Calculated properties

vdW-DF-cx gives a neutral tantalum vacancy (site 2 of 3) in Ta5Nb6Pd in Immm (24-atom cell, from the pure elements) (remark: doubtful: it includes the strain energy of another functional's geometry) a formation enthalpy of 2.84 eV.

PET-OMat-S (machine-learned potential) gives a neutral H interstitial in Mo2V2Se7Te in Cm (24-atom cell, from the pure elements) (remark: doubtful: it includes the strain energy of another functional's geometry) a formation enthalpy of -0.13 eV.

PET-OMAD-S (machine-learned potential) gives the Cd3S2Te(10-10) surface in P63mc (11.1 Å film) a surface formation energy of 0.24 J/m^2.

PBEsol gives the ScCoNiGe2(100) surface in I-4m2 (7.6 Å film) a mean nearest-neighbor separation of 2.330 Å, an extent of the slab's atomic coordinates along the surface normal of 6.266 Å and a closest atom–atom distance of 2.219 Å.

LDA gives YZr4N4 in I4/m a DOS within ~0.2 eV of E_F of 0.351 states/eV per atom.

r2SCAN+D3(BJ) predicts that HfSnSSe3 in P3m1 has a theoretical width of the largest electronic gap close to E_F of 0.591 eV and a theoretical E_gap (HOMO-LUMO) of 0.591 eV.

r2SCAN predicts that Pb6Se5 in C2/m has a lattice parameter a of 7.415 Å, a cell length b of 12.84 Å, a unit cell dimension c of 7.481 Å, a D_calc of 8.089 g/cm³, a mean nearest-neighbor separation of 3.044 Å and an interaxial angle β in the conventional cell of 109.3 °.

PBEsol+SOC gives substitutional platinum on the copper site in β-PdCu (1 in 16) a substitution energy of 0.45 eV.

r2SCAN predicts that the Pd2Al(100) surface in Pnma (10.8 Å film) has a mean nearest-neighbor separation of 2.549 Å, an extent of the slab's atomic coordinates along the surface normal of 10.05 Å and a closest atom–atom distance of 2.507 Å.

HSE06 gives a neutral Ga-on-Ru antisite in RuPdGa2 in Fm-3m (32-atom cell) a DOS within ~0.4 eV of E_F of 0.330 states/eV per atom.

MS-B86bl gives the Ta2Ni2GeSi(010) surface in Pmc21 (21.2 Å film) a DOS within ~0.2 eV of E_F of 0.688 states/eV per atom.

HISS predicts that Ag4CuZn5 in P4/mmm has a DOS within ~0.2 eV of E_F of 0.212 states/eV per atom.